Q: What does PBEsol+SOC give for Ag2Sn3 in P-3m1 (on the lattice of Ag2In3)?
A: The near-Fermi-level density of states (DOS, window half-width ≈ 0.2 eV) is 0.435 states/eV per atom.

Q: What does PET-MAD-S 1.6 (machine-learned potential) give for Ta$_{5}$Cu in Cmmm, No. 65?
A: The Voigt–Reuss–Hill shear modulus is 37.24 GPa, the Young's modulus E in the Hill approximation is 103.7 GPa, the polycrystalline Poisson's ratio ν (Hill average) is 0.392, the polycrystalline longitudinal elastic wave velocity v$_{l}$ is 3.659 km/s, the transverse elastic wave velocity in the polycrystal is 1.540 km/s and the Debye temperature from elastic constants is 201.4 K.